We ran SevenNet-l3i5 (machine-learned potential) on W2Al (P-3m1) and found that its volume is 16 Å³/atom.